DFT results

H2O on Si(111) terminated by one Cl atom per surface Si atom, coverage 0.87 per nm², intact by r²SCAN+rVV10 (remark: not checked against measurements) => adsorption energy (negative if bound) -0.14 eV
amorphous In-Ga-Zn-O (In:Ga:Zn = 5:1:3), O atom (neighbours Ga at 1.83 Å (which has 4 O), Zn at 1.95 Å (4 O), Zn at 2.03 Å (5 O), In at 2.19 Å (5 O); 3.55 Å from the defect) at interstitial H (charge -1; as H on metal; nearest metals Zn at 1.7 Å, In at 1.9 Å, In at 2.9 Å, Zn at 3.1 Å and In at 3.5 Å) by r²SCAN (remark: not checked against measurements; a learned potential made the glass; usually not the lowest form at this charge; includes a lasting rearrangement of the glass; without the cell's charged background, about 0.2 eV higher per unit of positive charge; with the core hole its sign may differ) => O 1s XPS binding energy shift (initial-state approximation) referenced to the mean of all O sites in the defect-free film 0.17 eV, initial-state ΔBE(O 1s) vs. the same atom without the defect 0.39 eV
gaseous RuCl3(NH2)⁺, doublet, cation of: amidotrichlororuthenium by ωB97X-D3(BJ) => Hirshfeld charge on Ru 0.70 e, lowest net atomic charge on Cl from Hirshfeld population analysis 0.02 e, most positive Hirshfeld charge on a single Cl atom 0.03 e, Hirshfeld fragment charge of the amide (NH2) ligand 0.22 e, Hirshfeld ρs(Ru) 0.56, least positive Hirshfeld spin population of any chlorine atom 0.09
H_i defect in amorphous In-Ga-Zn oxide, cation ratio In:Ga:Zn = 2:1:1 by HSE06 (relaxed in HSE06) (remark: a learned potential made the glass; not checked against measurements; in r2SCAN it would probably ionise first at some sites) => spread (1σ) over sites in the smallest single-hop diffusion barrier of H among the cations, charge state -1 0.29 eV